{"compound": "α-PbO", "space_group": "P4/nmm", "system": "sheet, 1 layer", "method": "PW91", "ionization potential [eV]": 4.64}
{"compound": "TiHfPb₂O₆", "space_group": "I4/m, No. 87", "method": "HSEsol", "calculated band gap [eV]": 3.47}
{"compound": "RbCl", "space_group": "Pm-3m", "system": "(110) surface, 11.0 Å film", "method": "GGA-PBEsol", "distance between the film's outermost nuclei [Å]": 8.209, "shortest distance between two atoms [Å]": 3.317}
{"compound": "SnHf₂GeO₈", "space_group": "I4̄m2, No. 119", "method": "HSE06@PBE", "calculated band gap [eV]": 4.97}
{"compound": "In₂SeS", "space_group": "R3m, No. 160", "system": "sheet, 3 monolayers", "method": "HSE06@PBE", "calculated smallest direct gap [eV]": 1.584}
{"compound": "ZnMg₂O₃", "space_group": "P2₁/m, No. 11", "system": "(1 0 0) facet, film 10.2 angstroms in thickness", "method": "r²SCAN", "work function [eV]": 5.22}
{"compound": "AlGaBAs₃", "space_group": "P3m1, No. 156", "system": "neutral vacant Ga site, supercell of 24 atoms", "method": "GGA-PBE", "remark": "doubtful: the moment doesn't fit the electron count, so bands are partly filled on this k-mesh", "calculated gap between filled and empty levels [eV]": 0.000}
{"compound": "wurtzite-derived MoZn₃N₄", "method": "rev-vdW-DF2", "remark": "doubtful", "mean electron mass [electron masses]": 1.48}
{"compound": "GeGaSbTe₄", "space_group": "R3m, No. 160", "system": "sheet, 1L", "method": "LDA", "remark": "doubtful: it includes the strain energy of another functional's geometry", "energy of formation [eV per atom]": -0.07}
{"compound": "Ga₂GeSiO₇", "space_group": "Cm, No. 8", "system": "(0 1 0) facet, film 4.1 angstroms in thickness", "method": "HSE06@PBE", "calculated band gap [eV]": 2.13}
{"compound": "chalcopyrite silver indium selenide", "space_group": "I4̄2d, No. 122", "system": "(1 1 0) facet, film 10.9 angstroms in thickness", "method": "r²SCAN", "ionization potential [eV]": 5.89}
{"compound": "hexagonal cadmium telluride", "system": "(112̄0) facet, film 9.2 angstroms in thickness", "method": "PBE0@PBE", "electron affinity [eV]": 3.27, "experiment": "CdTe (zinc blende, F-43m): electron affinity = 4.28 eV (300 K)"}
{"compound": "AgLiO", "space_group": "P4̄2m, No. 111", "method": "GGA-PBE", "lattice constant a [Å]": 4.479, "lattice constant c [Å]": 8.972}
{"compound": "InGa2As3", "space_group": "Imm2", "system": "(100) surface, 10.2 Å film", "method": "HSEsol", "electron affinity [eV]": 3.89}
{"compound": "HfSiC₂", "space_group": "P3m1, No. 156", "method": "PET-OMAD-S+D3(BJ) (machine-learned potential)", "energy of formation [eV per atom]": -0.08}
{"compound": "RuPdSi", "space_group": "P6̄2m, No. 189", "method": "GGA-PBE", "density of states within about 0.4 eV of the Fermi level [states/eV per atom]": 0.787, "spin polarisation near the Fermi level [%]": -2.73, "largest spin moment on one atom [μB]": 0.285}